Crystal  Case  Method  Remark  Interatomic distance between the attacked and leaving silicon atoms [Å]  Distance between the attacked Si and the S of the molecule [Å]  Interatomic distance between the reacting molecule's S and the migrating H [Å]  Distance between the leaving Si and the transferred H [Å]
hydrogenated a-SiC containing 42 atom % H (Si40C44H60 supercell)  reaction Si-Si + H2S → Si-SH + H-Si of one molecule with one Si-Si bond, at one 2.39 Å bond picked for a low product, with the attacked Si bonded to 2 C and 2 Si, and the leaving Si to 1 H, 2 C and 1 Si at angles of 98°, 116° and 116° to the bond, with the molecule beside it, before it reacts  r²SCAN+rVV10  the glass is a bond-switching model  2.38  4.86  1.34  5.59